Simulation summary

Compound, Symmetry, lab value, Functional, Remark, ΔHf [eV atom⁻¹]
tetragonal calcium magnesium silicide (CaMgSi), P4/nmm, -, PET-OMAD-S (machine-learned potential), -, -0.4
orthorhombic Ba4AsBr4Cl, Immm, -, optB86b-vdW, doubtful: it includes the strain energy of another functional's geometry, -2.2
rhombohedral ordered Sn0.5Ge0.2Si0.3, R3m, -, PET-OMAD-S (machine-learned potential), -, 0.2
monoclinic LiTeO3F, C2/m, -, HSE06+D3(BJ), -, -1.3
trigonal K3ClI2, P-3m1, -, MACE-MPA-0 (machine-learned potential), -, -1.8
orthorhombic CuPS, Pnma, -, HSE06 hybrid DFT, doubtful: it includes the strain energy of another functional's geometry, -0.3
rhombohedral silver hafnium tungsten oxide (Ag2HfWO6), R-3, -, r²SCAN+D3(BJ), -, -2.1
tetragonal MgZnCuInS4, I-4, -, DFT-LDA, -, -0.9
tetragonal La-Ga-Al compound LaGaAl3, I4mm, -, OFR2, -, -0.5
tetragonal BaSr3AsBiO, I4mm, -, r2SCAN meta-GGA, -, -1.8
tetragonal lithium indium gallium telluride (Li2InGaTe4), I-42m, -, r2SCAN meta-GGA, -, -0.8
GaSbSeTe2, C2/m, -, rVV10, -, -0.2
tetragonal cesium lithium magnesium telluride (CsLiMgTe2), I-4m2, -, PET-MAD-S 1.6+D3(BJ) (machine-learned potential), -, -1.3
Nb3Rh, Pm-3n, -, MS-PBEl, -, -0.3
MgAl2SeSTe2, P1, -, MACE-MPA-0 (machine-learned potential), -, -0.8
tetragonal Al4AsO3, I4/mmm, -, DFT (PBEsol), -, -1.0
monoclinic zinc molybdenum sulfide (ZnMoS4), P2/c, -, rVV10, -, -0.5
orthorhombic AgAlSeS, I212121, -, r2SCAN meta-GGA, -, -0.8
rhombohedral yttrium aluminum hydride (YAlH6), R-3m, -, PET-MAD-S 1.6 (machine-learned potential), -, -0.2
monoclinic Mg2PbSeS2, C2/m, -, HSE06 hybrid DFT, -, -1.2
tetragonal V-W compound V2W, I4/mmm, -, HSE06 hybrid DFT, -, -0.1
orthorhombic manganese tin telluride (Mn2SnTe4), Cmmm, -, HSE06 hybrid DFT, not the ground state, -0.4
post-aragonite SrCO3, -, "SrCO3 (strontianite, Pnma): formation enthalpy = -291.9 kcal/mol (298 K)", revTPSS, doubtful: it includes the strain energy of another functional's geometry, -2.2
tetragonal lead zinc selenide (Pb3ZnSe4), I-42m, -, r²SCAN+rVV10+SOC, -, -0.4